Simulation summary

AlF3(s) in R-3c, etch reaction AlF3(s) + 2 Hacnac(g) → AlF(acnac)2(g) + 2 HF(g) (acnac = 4-iminopent-2-en-2-olate); ωB97M-V//r2SCAN+rVV10 (remark: only r2SCAN+rVV10 has a lab check's verdict); overall reaction energy, normalized per atom removed: 2.36 eV
the transition state of the gas-phase protolysis MoCp2Cl2 + CH3OH → Mo(CH3O)CpCl2 + CpH, triplet path; ωB97X-D3(BJ); bond-forming H···C distance: 1.34 angstrom; forming-bond H-C Mayer BO: 0.53
an adlayer of Cp on Ir(100), 1.86 nm² cell; r2SCAN+rVV10//rev-vdW-DF2 (remark: not checked against measurements; a forced packing, past saturation); average formation energy per adsorbate at a coverage of 3.8 nm⁻², relative to gas-phase CH4 and H2: 4.41 eV; average formation energy per adsorbate at a coverage of 4.3 nm⁻², relative to gas-phase CH4 and H2: 4.97 eV; average formation energy per adsorbate at a coverage of 4.8 nm⁻², relative to gas-phase CH4 and H2: 5.45 eV
reaction Ru(EtCp)(dmpd)* → Ru(CH3C(CH)CHC(CH2)CH3)(EtCp)* + H* on Ru(10-15) precovered with 5.9 O per nm², 1.69 nm² cell, dmpd: 2,4-dimethylpentadienyl; harmonic transition-state theory on rev-vdW-DF2 (remark: this method missed its lab check on clean surfaces' barriers; the layer rearranges into a higher form than its reference, and a lower one may exist; the search may have missed a lower arrangement of the layer; may be too fast, as any rise to the separated fragments isn't counted); log10 kf(200 °C) in s⁻¹: 8.8; log10 kf(300 °C) in s⁻¹: 9.6; log10 kf(400 °C) in s⁻¹: 10.2; decadic logarithm of the reactive sticking coefficient at 300 °C in the absence of blocking by the layer: 0.0
m-ZrO2, N–Ge defect pair (N(O)–Ge(Zr)), O site (3 × Zr, 2.05–2.16 Å), q = +1; r2SCAN meta-GGA; q_Bader(O) for one atom 5.2 Å from the defect center: -1.34 e
V_As–H complex near the Al2O3/cation-terminated In0.5Ga0.5As(001) interface, 2.0 Å below interface 1 on the In0.5Ga0.5As side, top Al2O3/cation-terminated In0.5Ga0.5As(001) interface; HSE06 hybrid DFT (remark: one site in one model; the passivant doesn't stay bonded at the defect); integrated spin density in charge state -1: 1 μ_B; closest-neighbor bond length of the H atom, to O, charge state -1: 0.974 angstrom; Q(H) from IAO analysis, charge state -1: 0.37 e; highest Hirshfeld atomic spin density, on In, q = -1: 0.26 μ_B
TaN in No. 187, cleavage along a (10-10) plane doped with Re at Ta sites, WC-type structure, 2.95 Re per nm² or 1 per 4 primitive surface cells, neutral cell, cleaved between planes 1.70 Å apart, N-terminated on one side and Ta-terminated on the other; r2SCAN+rVV10 on r2SCAN geometries (remark: not checked against measurements; r2SCAN probably overstates the clean faces' magnetism); change in rigid work of separation per Re atom relative to the pure crystal: -2.59 eV; rigid-block cohesive strength estimated at the separation of maximum traction in r2SCAN: 54.5 GPa; relative change in maximum cleavage stress with respect to the pristine crystal, estimated at the separation where the r²SCAN traction peaks: -16.1 %
Ru_3 supported on CH3-passivated Si(111), every top-layer Si atom capped by a single CH3, most stable structure located, not reacted with the substrate; DFT (PBEsol) (remark: the same calculation in r2SCAN+rVV10 missed its lab check; may include a change of the surface itself; an atom lies within the surface; the lowest form lies wholly beneath the top layer; the flat form isn't level); energy per atom relative to the bulk metal: 0.77 eV; binding energy per atom relative to free atoms (positive = bound): 6.99 eV
amorphous InGaZnO_x (In/Ga/Zn molar ratio 2/1/2), O atom (neighbours Ga at 1.81 Å (which has 4 O), Zn at 2.01 Å (3 O), In at 2.43 Å (6 O), In at 2.51 Å (6 O); 3.15 Å from the defect) at an O vacancy (charge 0; the missing O was bonded to 3 In and 1 Zn; nearest metals In at 1.7 Å, Zn at 1.8 Å, In at 2.1 Å, In at 2.6 Å and Zn at 3.5 Å); LAK with a full core hole on r2SCAN geometries (remark: such values missed their lab check; a learned potential made the glass); O K-edge absorption onset shift relative to the same atom without the defect: -0.27 eV; defect-induced shift of the same atom's O K-edge absorption centroid: -0.40 eV
TaSi2 in P6222, P migration by the interstitial mechanism, on the way P takes a site of Si and pushes that atom out; RPBE on rescaled r2SCAN geometries (remark: not checked against measurements); diffusion barrier along [001] without ZPE correction: 0.63 eV; activation energy for migration parallel to [001] including r2SCAN zero-point energy: 0.61 eV
amorphous InGaO_x (In/Ga = 2/1), O atom (bonded to 4 In; 3.34 Å from the defect) at an O vacancy (charge 0; the missing O was bonded to 3 In; nearest metals In at 1.6 Å, In at 1.9 Å, In at 2.3 Å, In at 3.3 Å and In at 3.5 Å); HSE06 on r2SCAN geometries (remark: such values missed their lab check; a learned potential made the glass); ¹⁷O quadrupole coupling C_Q (eQV_zz/h): 2.73 MHz
OsAl in No. 221, unsupported 3.15-nm-thick nanosheet with (100) faces, made, 21 atomic layers thick, Al-terminated top and bottom, current in the [011] direction at 300 K; RPBE on rescaled r2SCAN geometries (remark: not checked against measurements); width-normalized ballistic conductance: 46.7 G₀/nm; specific ballistic conductance Gb/A: 1.14 ×10¹⁵ S/m²; specific ballistic conductance (G/A) divided by its bulk value: 0.854; fraction of bulk conductivity at the same constant scattering time: 0.814
clean InN(000-1) with a 2×2 In-adatom reconstruction, reaction SiH4(g) → SiH3* + H* (dissociative adsorption; SiH3 goes to the N rest atom and H to the In adatom) at an adatom and the nearest rest atom (bare In and bare N), 1.30 nm² supercell; r2SCAN+rVV10; zero-point energy correction to the activation energy from the adsorbed state: -0.01 eV; ZPE contribution to the saddle-point energy relative to the separated reactants: -0.02 eV; zero-point energy correction to the adsorption energy before reaction: -0.01 eV; zero-point vibrational energy (ZPVE) correction to the reaction energy of the product relative to the separated reactants: 0.04 eV
HfZrO4 in Pc, Y on Hf's site next to a vacancy of O, an ordered alloy, in its lowest form at each charge; HSE06 hybrid DFT (remark: the supercell may bias an open shell's anisotropy; not checked against measurements); lowest eigenvalue of the elastic dipole tensor in charge state 0 (positive for lattice expansion): 4.5 eV; P2 (q = 0), elastic dipole tensor eigenvalue with P1 ≤ P2 ≤ P3 (positive for expansion): 5.2 eV; maximum eigenvalue of the elastic dipole tensor Pij for q = 0 (positive = expansive): 8.1 eV
HCHO* → CH2* + O* on Mo(110) precovered with 8.9 Cl/nm², supercell area of 1.12 nm²; RPBE//rev-vdW-DF2 (remark: the layer rearranges into a higher form than its reference, and a lower one may exist); reverse reaction barrier with respect to separately adsorbed products: 1.76 eV; transition-state energy relative to that on the clean surface, both referenced to the gas phase: 2.33 eV
RhAl in No. 221, Cu replacing Al (Cu(Al)), chemical potentials bounded by the elemental phases or spontaneous vacancy formation, competing compounds not considered; r2SCAN meta-GGA (remark: not checked against measurements); defect formation energy of dissolved Cu, Rh-rich chemical potentials, bulk Cu reference: -0.68 eV; defect formation energy of dissolved Cu, Al-rich chemical potentials, bulk Cu reference: 1.10 eV